Calculated properties

CH3NC(CH2)NCH2* → CH3NCCH2* + CH2N* on Si-terminated NiSi2(111) by rev-vdW-DF2 → N-C distance in the transition state (breaking bond) 1.93 Å, magnitude of the transition state's imaginary frequency (rigid slab) 284 cm-1, net Bader charge on the adsorbate in the transition state -1.81 e, zero-point correction to the forward barrier -0.08 eV
dissociation step *CH3NC(CH3)NC → *CH3CNCH3 + *CN on the (111) facet of Cu by rev-vdW-DF2 → N-C distance in the transition state (breaking bond) 1.69 Å, magnitude of the transition state's imaginary frequency (rigid slab) 429 cm-1, net Bader charge on the adsorbate in the transition state -0.77 e, zero-point correction to the forward barrier -0.09 eV
surface reaction CH3N(C)CH2CHNC_ads → CH3N(C)CH2CH_ads + CN_ads at the Al/Co-terminated (110) surface of CoAl by rev-vdW-DF2 → N-C distance in the transition state (breaking bond) 1.90 Å, magnitude of the transition state's imaginary frequency (rigid slab) 357 cm-1, net Bader charge on the adsorbate in the transition state -1.79 e, zero-point correction to the forward barrier -0.07 eV
surface reaction CH2C(CH2)NC_ads → CH2CCH2_ads + CN_ads at the Ni/Si-terminated (111) surface of NiSi by rev-vdW-DF2 → N-C distance in the transition state (breaking bond) 1.99 Å, magnitude of the transition state's imaginary frequency (rigid slab) 294 cm-1, net Bader charge on the adsorbate in the transition state -1.90 e, zero-point correction to the forward barrier -0.08 eV
elementary step NCCN* + * → CCN* + N* on Rh(111) by rev-vdW-DF2 → N-C distance in the transition state (breaking bond) 1.77 Å, magnitude of the transition state's imaginary frequency (rigid slab) 420 cm-1, net Bader charge on the adsorbate in the transition state -0.90 e, zero-point correction to the forward barrier -0.06 eV
formation of CH2CNC* and CN* from CNC(CH2)NC* on ruthenium (0001) precovered with CH at an areal density of 7.9 × 10¹⁴ cm⁻², 1.02 nm² cell by rev-vdW-DF2 (remark: the layer has a lower arrangement that the search missed; counts from the reactant's rearranged layer) → N-C distance in the transition state (breaking bond) 2.13 Å, magnitude of the transition state's imaginary frequency (rigid slab) 176 cm-1, net Bader charge on the adsorbate in the transition state -1.32 e, zero-point correction to the forward barrier -0.09 eV